Computed values

When BaLuScO4 (space group Cmcm) is calculated with r2SCAN, the energy of formation is -3.59 eV per atom.

We ran r²SCAN+U on MnFeF6 (space group P4/mmm) and found that its density is 3.27 g/cm³, its energy above competing phases is 47 meV/atom and its states at Fermi level is 0.11 per eV per atom.

We ran r2SCAN on CsNiO2 (space group Cmce) and found that its calculated least direct gap is 0.80 eV.

When GdCmO3 (space group P-3m1) is calculated with r2SCAN, the energy above competing phases is 23 meV/atom.